Calculated properties

We ran PBE+D3(BJ) on tantalum molybdenum sulfide (TaMo₃S₈) (space group P6̄m2, no. 187) (under biaxial strain of +1.5% in the (0001) plane) (remark: doubtful) and found that its density of states within about 0.4 eV of the Fermi level is 0.175 states/eV per atom.